Simulation summary

compound	space group	case	expt.	functional	remark	result
hexagonal ReC$_2$	No. 194	-	-	PET-OMAD-S (machine-learned potential)	-	min. optical phonon freq. at Γ (imag. as negative) -186.1 cm-1
trigonal Ga$_2$AlAs$_3$	No. 156	biaxially strained by -1.6% in the (10$\bar{1}$0) plane	-	PET-OMAD-S (machine-learned potential)	-	min. optical phonon freq. at Γ (imag. as negative) 49.97 cm-1
HfO2	P42/nmc	at 4 GPa	HfO2 (phase not stated) at ambient pressure: electronic permittivity 4 (refractive index squared), refractive index 2.08 (at 480 nm)	DFT-LDA	-	min. optical phonon freq. at Γ (imag. as negative) 109.8 cm-1; orientationally averaged electronic relative permittivity ε$_r$,∞ 5.240; direction-averaged n(0) 2.289; Δn (n$_e$ − n$_o$) -0.092
tetragonal SnSi$_3$Ge$_4$	No. 121	-	-	DFT (PBEsol)	-	min. optical phonon freq. at Γ (imag. as negative) 75.36 cm-1
trigonal InBN$_2$	No. 156	-	-	AM05	-	min. optical phonon freq. at Γ (imag. as negative) 184.7 cm-1
CsGeFI2	P4/mmm	-	-	PET-MAD-S 1.6 (machine-learned potential)	-	min. optical phonon freq. at Γ (imag. as negative) -319.1 cm-1
rhombohedral YTlSSe	No. 160	-	-	MACE-MPA-0 (machine-learned potential)	-	min. optical phonon freq. at Γ (imag. as negative) 42.17 cm-1
tetragonal LiMgSb	No. 129	-	-	DFT (PBEsol)	-	min. optical phonon freq. at Γ (imag. as negative) 69.70 cm-1
hexagonal ZrSe	No. 194	-	-	DFT (PBEsol)	-	min. optical phonon freq. at Γ (imag. as negative) 168.9 cm-1
3C-SiC	-	biaxially strained by +0.5% in the (111) plane	-	DFT (PBEsol)	-	min. optical phonon freq. at Γ (imag. as negative) 776.3 cm-1
Na3As	Fm-3m	-	-	PBE+D3	-	min. optical phonon freq. at Γ (imag. as negative) 93.96 cm-1
B$_2$PN	-	freestanding sheet, under an in-plane biaxial strain of +3%	-	MACE-MPA-0 (machine-learned potential)	doubtful: it relaxed to a cell whose proportions differ from the given one's by over 8%	min. optical phonon freq. at Γ (imag. as negative) 142.9 cm-1
tetragonal ZnCdTe$_2$	No. 115	biaxially strained by +2.4% in the (001) plane	-	PBEsol+D3(BJ)+U	-	min. optical phonon freq. at Γ (imag. as negative) 38.42 cm-1
CrMnS2	P4/mmm	-	-	SevenNet-l3i5 (machine-learned potential)	-	min. optical phonon freq. at Γ (imag. as negative) 64.98 cm-1
trigonal Te	No. 152	-	-	DFT (PBEsol)	-	min. optical phonon freq. at Γ (imag. as negative) 80.02 cm-1
SnSi3	P-4m2	+1.5% uniaxial strain along [110]	-	revPBE	-	min. optical phonon freq. at Γ (imag. as negative) 101.8 cm-1
tetragonal V$_2$CN	No. 123	-	-	DFT (PBE)	-	min. optical phonon freq. at Γ (imag. as negative) 202.4 cm-1
SnBiSbS4	R3m	-	-	DFT-LDA	-	min. optical phonon freq. at Γ (imag. as negative) 39.32 cm-1
tetragonal Li$_2$CrTe$_2$	No. 115	-	-	PET-OMat-S (machine-learned potential)	-	min. optical phonon freq. at Γ (imag. as negative) 59.92 cm-1
rhombohedral RuCoSi$_4$	No. 166	-	-	MACE-MPA-0 (machine-learned potential)	doubtful: it relaxed to a cell whose proportions differ from the given one's by over 8%	min. optical phonon freq. at Γ (imag. as negative) 85.93 cm-1
CuAlTe2	P3m1	-3% biaxial strain in the (0001) plane	-	DFT (PBEsol)	-	min. optical phonon freq. at Γ (imag. as negative) 33.59 cm-1
hexagonal NaZnCO$_3$F	No. 187	-	-	SevenNet-l3i5 (machine-learned potential)	-	min. optical phonon freq. at Γ (imag. as negative) -272.7 cm-1
cubic SnSi$_3$C$_4$	No. 215	-0.8% uniaxial strain parallel to [111]	-	DFT-LDA	-	min. optical phonon freq. at Γ (imag. as negative) 221.8 cm-1; orientationally averaged electronic relative permittivity ε$_r$,∞ 7.827; direction-averaged n(0) 2.798
rhombohedral PtNi$_3$Pb$_4$	No. 160	-	-	MACE-MPA-0 (machine-learned potential)	-	min. optical phonon freq. at Γ (imag. as negative) -60.95 cm-1
cubic AuAg$_2$Sn	No. 225	using the LiAg$_2$Sn cell parameters	-	DFT (PBEsol)	-	min. optical phonon freq. at Γ (imag. as negative) 99.48 cm-1
Sr2BiTaO6	R-3	-	-	DFT (PBEsol)	-	min. optical phonon freq. at Γ (imag. as negative) 46.66 cm-1; orientationally averaged electronic relative permittivity ε$_r$,∞ 5.533; direction-averaged n(0) 2.352; Δn (n$_e$ − n$_o$) -0.040
cubic ScMg$_2$TaS$_6$	No. 225	-	-	PET-OMat-S (machine-learned potential)	-	min. optical phonon freq. at Γ (imag. as negative) -206.9 cm-1
rhombohedral DyGaO$_3$	No. 161	-	-	MACE-MPA-0 (machine-learned potential)	-	min. optical phonon freq. at Γ (imag. as negative) 117.0 cm-1
cubic SrTiO$_3$	-	+0.5% uniaxial strain parallel to [111]	-	DFT (PBEsol)	doubtful	min. optical phonon freq. at Γ (imag. as negative) -92.93 cm-1
MoTe$_2$	-	freestanding sheet, under an in-plane biaxial strain of -0.5%	-	MACE-MPA-0 (machine-learned potential)	-	min. optical phonon freq. at Γ (imag. as negative) 110.2 cm-1
B4 MgO	-	biaxially strained by -2% in the (10$\bar{1}$0) plane	-	rigid-ion Morse (force field)	-	min. optical phonon freq. at Γ (imag. as negative) 161.2 cm-1
orthorhombic RhCu$_5$Al$_6$	No. 47	-	-	MACE-MPA-0 (machine-learned potential)	-	min. optical phonon freq. at Γ (imag. as negative) 69.46 cm-1